Within LAK, As4 Be1 Pb1 Si1 Zn1 (I-4) (remark: doubtful: it includes the strain energy of another functional's geometry) is found to have a ΔHf of -0.13 eV atom⁻¹.

Rh3PdGa2 (P-3m1) was studied in DFT-r2SCAN, where its atomic volume equals 13.9 Å³/atom.

Within DFT (LDA), La2 S2 Se1 (Immm) is found to have an atomic volume of 31.5 Å³/atom.

Al7 P4 Sb3 (R3m) was studied in DFT-r2SCAN, where its atomic volume equals 24.1 Å³/atom.

Ag2 Be1 Se4 Ti1 (I-4) was studied in PET-OMat-S (machine-learned potential) (remark: without LO-TO splitting), where its highest phonon wavenumber at q = 0 (without LO–TO splitting) equals 423 cm⁻¹.

La2Fe2MnRhSi4 (C222) was studied in DFT-PBEsol, where its ρ equals 6.743 g/cc, its mean nearest-neighbor separation equals 2.456 Å, its lattice parameter a equals 5.721 Å, its length of lattice vector b equals 9.910 Å, its unit-cell edge length c equals 5.732 Å and its mean separation ⟨d⟩ between rhodium and its 4 closest neighbors equals 2.350 Å.

Cu1 Hg1 Na1 Se4 Sn1 (I-4) (under biaxial strain of -2.4% in the (110) plane) was studied in DFT-HSE06, where its calculated direct gap Eg,dir equals 0.976 eV, its E(ε) − E(0) equals 7.872 meV per atom and its avg. in-plane stress (+ = tension) equals -1.837 GPa.

Cl4 F2 Ge1 K2 (I4/mmm) was studied in SevenNet-l3i5 (machine-learned potential) (remark: without LO-TO splitting), where its highest phonon wavenumber at q = 0 (without LO–TO splitting) equals 542 cm⁻¹.

Within AM05, Co1 Fe2 Ga1 (F-43m) is found to have a ΔHf of -0.19 eV atom⁻¹.

Within PET-OMAD-S (machine-learned potential), RbPbTlBr6 (P312) (remark: without LO-TO splitting) is found to have a highest phonon wavenumber at q = 0 (without LO–TO splitting) of 144 cm⁻¹.

Within DFT-r2SCAN, Cd2 S2 Se3 Zn3 (Imm2) is found to have a lattice parameter a of 4.030 Å, a length of lattice vector b of 4.049 Å, a unit-cell edge length c of 28.99 Å, a ρ of 5.068 g/cc, a mean nearest-neighbor separation of 2.463 Å and a shortest Se–X distance (X in the first shell) of 2.455 Å.

Within TM, Nb1 Ta2 W3 (Amm2) (remark: doubtful: it includes the strain energy of another functional's geometry) is found to have a ΔHf of -0.06 eV atom⁻¹.

Within DFT-r2SCAN, B1 Ga3 In2 P6 (Pmm2) is found to have a CBM effective mass of 0.35 m0.

Li2MgCdBiSb (Pmm2) (+5.4% shear strain between [001] and [100]) was studied in DFT-r2SCAN, where its calculated direct gap Eg,dir equals 0.685 eV.

Within PBEsol+DMFT, Ti3Mg2 (R-3m) (-2.4% biaxial strain in the (0001) plane, other dimensions held) is found to have a long-time d-shell moment in the paramagnet (maximum over sites) of 0.604 μB, a maximum equal-time d-shell moment of 1.830 μB and a mass enhancement factor of 1.456.

Within HSE06+BSE, Al1 F1 Li2 O2 (P-3m1) is found to have an electron–hole binding energy of the lowest direct excitonic state of 0.928 eV, a lowest dipole-allowed exciton energy of 7.857 eV and a n_BSE(589 nm) of 1.697.